DFT results

crystal; space group; system; theory; result
Al3NbO7; Pnma; -; GGA-PBEsol; "density 3.436 g/cm³; mean distance to the nearest neighbour 1.759 Å; lattice constant a 7.378 Å; lattice constant b 9.768 Å; lattice constant c 7.667 Å; mean distance from the Al site to its first shell of neighbours 2.262 Å"
Ti4NbW3Cu4; P-1; at 10 GPa; HSE; volume 14.1 Å³/atom
Ag4Cu4Ni; I4/mmm, No. 139; -; r²SCAN; energy of formation 0.16 eV/atom
CrCa2O4; I4/mmm, No. 139; -; GGA-PBEsol; "density of states within about 0.2 eV of the Fermi level 0.324 states/eV per atom; spin polarisation near the Fermi level 85.36 %; largest spin moment on one atom 1.617 μB"
CuFr2Cl5; P4/mmm, No. 123; -; GGA-PBEsol; volume 32.5 Å³/atom
AlAsSSe3; P1, No. 1; -; GGA-PBEsol; hole mass (harmonic mean over directions) 0.764 m_e
Cu3RuCa2O6; C2/m, No. 12; -; MACE-MPA-0 (machine-learned potential); "shear modulus (Hill average) 27.06 GPa; Young's modulus (Hill average) 73.72 GPa; Poisson's ratio (Hill average) 0.362; longitudinal speed of sound in a polycrystal 5.232 km/s; transverse speed of sound in a polycrystal 2.433 km/s; elastic Debye temperature 337.2 K"
Ag3RhCa4; R-3m, No. 166; -; LAK; density of states within about 0.2 eV of the Fermi level 0.448 states/eV per atom